Relaxed structures from a DFT study of the reaction HCOOH* → HCOO* + H* on Ir(211) precovered with 1.6 acac per nm²

They can include metastable forms and reference structures, such as a clean host or a free molecule. Learned potentials proposed many of the starting structures, and made any amorphous part.

A slab (C15H21Ir120O6), relaxed in rev-vdW-DF2 with the first 60 atoms held:
162
Lattice="13.643 0 0 -2.7286 13.3674 0 0 0 27.5" pbc="T T F"
Ir 6.822 0 6
Ir -0.273 1.337 6
Ir 6.276 2.674 6
Ir -0.819 4.01 6
Ir 5.73 5.347 6
Ir -1.364 6.684 6
Ir 5.184 8.02 6
Ir -1.91 9.357 6
Ir 4.639 10.694 6
Ir -2.456 12.031 6
Ir 2.183 0.446 6.788
Ir 8.732 1.782 6.788
Ir 1.637 3.119 6.788
Ir 8.186 4.456 6.788
Ir 1.091 5.792 6.788
Ir 7.64 7.129 6.788
Ir 0.546 8.466 6.788
Ir 7.094 9.803 6.788
Ir 0 11.139 6.788
Ir 6.549 12.476 6.788
Ir 11.187 0.891 7.575
Ir 4.093 2.228 7.575
Ir 10.642 3.565 7.575
Ir 3.547 4.901 7.575
Ir 10.096 6.238 7.575
Ir 3.002 7.575 7.575
Ir 9.55 8.912 7.575
Ir 2.456 10.248 7.575
Ir 9.004 11.585 7.575
Ir 1.91 12.922 7.575
Ir 0 0 8.363
Ir 6.549 1.337 8.363
Ir -0.546 2.674 8.363
Ir 6.003 4.01 8.363
Ir -1.091 5.347 8.363
Ir 5.457 6.684 8.363
Ir -1.637 8.02 8.363
Ir 4.912 9.357 8.363
Ir -2.183 10.694 8.363
Ir 4.366 12.031 8.363
Ir 9.004 0.446 9.151
Ir 1.91 1.782 9.151
Ir 8.459 3.119 9.151
Ir 1.364 4.456 9.151
Ir 7.913 5.792 9.151
Ir 0.819 7.129 9.151
Ir 7.367 8.466 9.151
Ir 0.273 9.803 9.151
Ir 6.822 11.139 9.151
Ir -0.273 12.476 9.151
Ir 4.366 0.891 9.938
Ir 10.914 2.228 9.938
Ir 3.82 3.565 9.938
Ir 10.369 4.901 9.938
Ir 3.274 6.238 9.938
Ir 9.823 7.575 9.938
Ir 2.729 8.912 9.938
Ir 9.277 10.248 9.938
Ir 2.183 11.585 9.938
Ir 8.732 12.922 9.938
Ir 13.332 1.326 10.721
Ir 6.253 2.675 10.72
Ir 12.796 4.009 10.713
Ir 5.697 5.343 10.722
Ir 12.248 6.679 10.717
Ir 5.155 8.017 10.718
Ir 11.704 9.353 10.718
Ir 4.61 10.682 10.717
Ir 11.16 12.029 10.717
Ir 4.068 13.366 10.712
Ir 7.609 7.124 11.445
Ir -0.029 11.136 11.449
Ir 2.15 0.443 11.457
Ir 8.716 1.78 11.452
Ir 1.6 3.108 11.46
Ir 8.159 4.457 11.461
Ir 1.066 5.785 11.455
Ir 0.509 8.464 11.463
Ir 7.069 9.8 11.454
Ir 6.52 12.473 11.457
Ir 4.102 2.226 12.298
Ir 10.651 3.57 12.278
Ir 3.561 4.862 12.299
Ir 10.101 6.242 12.33
Ir 3.007 7.572 12.261
Ir 9.552 8.907 12.266
Ir 2.458 10.281 12.293
Ir 9.011 11.589 12.3
Ir 1.911 12.925 12.26
Ir 11.19 0.888 12.351
Ir 6.562 1.335 13.112
Ir 13.081 2.672 13.084
Ir 6.018 4.014 13.144
Ir -1.078 5.346 13.11
Ir 5.448 6.676 13.142
Ir -1.629 8.023 13.117
Ir -2.174 10.688 13.114
Ir 4.352 12.031 13.107
Ir 4.916 9.359 13.154
Ir -2.711 13.364 13.152
Ir 8.434 3.103 13.743
Ir 8.996 0.446 13.778
Ir 1.855 1.797 13.77
Ir 1.349 4.459 13.779
Ir 7.884 5.815 13.779
Ir 0.794 7.124 13.78
Ir 7.315 8.44 13.756
Ir 0.284 9.815 13.79
Ir 6.754 11.155 13.765
Ir -0.31 12.452 13.763
Ir 4.288 0.87 14.533
Ir 3.167 6.243 14.502
Ir 2.644 8.861 14.504
Ir 9.179 10.218 14.535
Ir 3.752 3.561 14.559
Ir 10.297 4.902 14.577
Ir 9.719 7.578 14.573
Ir 2.106 11.569 14.584
Ir 8.673 12.883 14.562
Ir 10.815 2.201 14.656
O 12.423 2.742 16.021
H 7.283 0.735 16.274
H -1.533 10.07 16.339
C 5.184 0.291 16.386
O 9.781 2.688 16.395
O 10.15 8.267 16.425
C 10.015 9.626 16.415
O 2.588 12.301 16.396
C 11.158 4.703 16.53
C 3.805 0.82 16.586
O 3.722 3.231 16.638
C 12.352 3.884 16.563
C 9.85 4.022 16.551
H 0.425 5.106 16.581
C 8.632 10.147 16.581
O 8.582 12.558 16.628
H 6.279 2.119 16.776
H 11.096 11.454 16.836
H 3.099 0.043 16.907
C 6.403 1.031 16.864
H 7.757 4.364 16.876
H 7.917 9.365 16.869
C 11.225 10.366 16.921
H 11.222 5.67 17.036
C 3.565 2.118 17.215
C 8.339 11.446 17.181
C -0.07 4.386 17.263
C 8.718 4.614 17.349
H 0.631 3.564 17.447
H 8.81 5.705 17.419
H 6.595 0.768 17.921
H 11.398 10.095 17.978
H -0.316 4.919 18.191
H 6.582 11.222 18.346
H 8.728 4.179 18.364
C 7.643 11.484 18.507
C 3.074 2.139 18.633
H 2.073 1.677 18.675
H 7.689 12.494 18.933
H 3.015 3.168 19.007
H 8.06 10.743 19.204
H 3.728 1.534 19.279
